First-principles data

When interstitial H in InGaZnO4 (space group P2/m) (Ga and Zn ordered in rows, charge +1, atom: Zn with 5 O at 1.93 to 2.26 Å, 2.2 Å from the defect) is calculated with r2SCAN ΔSCF (remark: such values missed their lab check, which had only other elements), the Zn 2p core-level shift (CLS) referenced to the ideal bulk crystal is 0.66 eV, the initial-state Zn 2p binding-energy shift with respect to the pristine crystal is 0.65 eV and the final-state relaxation contribution to the Zn 2p BE shift from the perfect-lattice value is 0.01 eV.